Computed values

[r²SCAN+U] Co2Fe3Sb(PO4)6 in P1: average partial charge on cobalt by Bader partitioning = 1.52 e, average partial charge on iron by Bader partitioning = 2.07 e, average partial charge on antimony by Bader partitioning = 3.25 e, average partial charge on phosphorus by Bader partitioning = 3.90 e, average partial charge on oxygen by Bader partitioning = -1.50 e
[r2SCAN] intermetallic NiRh4Zn2Sn in P4/mmm: Ni local moment = 1.21 Bohr magnetons, Rh local moment = 0.34 Bohr magnetons
[HSE06] rubidium potassium gold phosphide Rb3K2AuP2 in R-3m: calculated smallest valence-to-conduction band separation at the same k-point = 2.08 eV, calculated Eg^SOC = 1.74 eV, calculated smallest direct gap including spin–orbit coupling (SOC) = 2.04 eV
[r2SCAN] Sc2Ti2Ge2N in I4/mmm: scandium 3d occupation number per atom = 1.8, centroid of the occupied Sc 3d PDOS (EF = 0) = -2.12 eV, titanium 3d occupation number per atom = 2.8, centroid of the occupied Ti 3d PDOS (EF = 0) = -2.47 eV, germanium 4s occupation number per atom = 1.4, centroid of the occupied Ge 4s PDOS (EF = 0) = -9.03 eV
[r2SCAN] lithium protactinium neptunium nitride Li2PaNpN4 in I-4m2: average volume per atom = 13 A^3/atom
[r²SCAN+rVV10] lanthanum scandium antimonide LaSc5Sb6 in C2/m: real part of the dielectric function at 633 nm = 8.1, Im(ε) at 633 nm = 15
[r2SCAN] LiBa4Sb3O12 in Im-3m: EFG tensor eigenvalue Vzz for Li = 0.00 ×10²¹ V/m², EFG tensor eigenvalue Vzz for Ba = -2.62 ×10²¹ V/m², (Vxx − Vyy)/Vzz at the Ba site = 0.00, Ba quadrupolar coupling magnitude = 15.0 MHz, highest NQR transition frequency for Ba = 7.49 MHz, EFG tensor eigenvalue Vzz for Sb = -30.4 ×10²¹ V/m²
[r2SCAN] intermetallic WNiPd4 in C2/c: plasma frequency ωp = 3.19 eV, Fermi velocity vF (rms) = 2.57 ×10⁵ m/s, resistivity–mean free path product (ρλ) = 14.1 ×10⁻¹⁶ Ω m², lowest plasma frequency ωp = 2.58 eV, largest intraband plasma frequency = 3.74 eV, ρ0λ along the best axis = 10.7 ×10⁻¹⁶ Ω m²
[r²SCAN+rVV10] C21H16O3 in P21: effective mass of electrons = 23.00 m₀
[r²SCAN+U] MnIn(BF4)2 in P-3m1: effective mass of electrons = 1.80 m₀
[r²SCAN+rVV10] potassium palladium neptunium telluride KPdNpTe3 in P2_1/m: electronic DOS at the Fermi energy = 0.34 per eV per atom
[r2SCAN] YNi2Rh3 in P6/mmm: ε″ (interband, 0.5 eV) = 106, ε″ (interband, 0.75 eV) = 68, ε″ (interband, 1 eV) = 61, ε″ (interband, 1.25 eV) = 41, ε″ (interband, 1.5 eV) = 33, ε″ (interband, 2 eV) = 25
[r2SCAN] strontium rhodium copper antimonide Sr2RhCu3Sb4 in P-4m2: width of the photon-energy range with hyperbolic dispersion = 0.00 eV, mean imaginary part of the interband dielectric function from 800 to 2500 nm = 34
[r²SCAN+U] CsCuInP6O18 in P-1: mean local plus induced spin moment per Cu atom = 1 Bohr magnetons
[r²SCAN+U] BiCoSeO6 in P-31c: C11 = 322 GPa, C12 = 134 GPa, C13 = 108 GPa, C33 = 227 GPa, C44 = 83.5 GPa, C15 = 29.2 GPa
[r²SCAN+U] bismuth iron oxide Bi2Fe2O7 in Fd-3m: reflectance at 450 nm = 33 %, reflectance at 550 nm = 29 %, reflectance at 633 nm = 27 %, reflectance at 650 nm = 25 %
[r2SCAN] Sc2CoAl4Si2 in I4/mmm (remark: metallic, and in good metals electrons carry most of the heat): κe (Wiedemann–Franz, 300 K) = 36 W/(m K), B/G = 1.50, longitudinal speed of sound = 7.67 km s⁻¹, shear wave velocity = 4.56 km s⁻¹, Debye sound velocity vD = 5.05 km s⁻¹, θ_Debye = 591 K, glass limit of κ_lat = 1.4 W/(m K)
[r2SCAN] double perovskite La2ZnRhO6: Zn quadrupolar coupling magnitude = 4.23 MHz, highest NQR transition frequency for Zn = 1.17 MHz, EFG tensor eigenvalue Vzz for Rh = -16.5 ×10²¹ V/m², (Vxx − Vyy)/Vzz at the Rh site = 0.10
[r²SCAN+U shifted to the HSE06 gap] Ca5Y3Mn3Ti5O24 in P1: calculated optical absorption onset relative to Eg = 0.22 eV, direct absorption onset at α = 10 μm⁻¹ = 2.32 eV, ideal solar cell efficiency η (thickness L = 0.5 μm, direct absorption) = 18.7 %
[r2SCAN] Kurrol's salt (NaPO3) in P2_1/c: electron DOS mass mde = 0.53 m₀, effective DOS Nc (T = 300 K) = 9.6e+18 cm⁻³, gap to the next-higher conduction band = 1.10 eV, mh* = 23 m₀, density-of-states mass md* for holes = 15 m₀, Nv at 300 K = 1.5e+21 cm⁻³
[r²SCAN+U] calcium neptunium fluoride CaNpF6 in Fm-3m: E above hull = 75 meV atom⁻¹, mass density = 3.75 g/cc
[HSE06] FrAs4O6Br in P6/mmm: calculated band gap = 4.2 eV
[r²SCAN+rVV10 shifted to the HSE06 gap] CH6ClN2NaO2 in Pmn2_1: n (E ∥ a, λ = 589 nm) = 1.60, refractive index at 589 nm for light polarized along b = 1.52, index of refraction along c at a wavelength of 589 nm = 1.54
[HSE06] Gd2MgCrO6 in P-1: magnitude of the largest Gd magnetic moment within atomic spheres = 6.87 Bohr magnetons, magnitude of the largest Cr magnetic moment within atomic spheres = 1.67 Bohr magnetons